r2SCAN+rVV10 gives a Pca2_1 HfO2 (101) slab in vacuum (8 cation layers) (polar axis c, with 1 × (O replaced by 2 Cl) on each face per 36 Å² cell, faces named by its polarization as cut) (remark: not checked against measurements; the film left that phase as it relaxed, and what it became depends on the search) a vertical distance from cation layer 7 to cation layer 8, counted from the surface with positive bound charge of 1.511 angstrom.
r2SCAN+rVV10 gives a free-standing (101) film of 8 cation layers cut from polar orthorhombic (Pca21) Hf0.5Zr0.5O2 (polar axis c, Hf and Zr in alternate planes, at -3% biaxial strain, with 1 × (OH⁻ added on the positive face and H⁺ added on the negative face) per 35 Å² cell) (remark: not checked against measurements) a vertical distance from cation layer 7 to cation layer 8, counted from the surface with positive bound charge of 1.712 angstrom.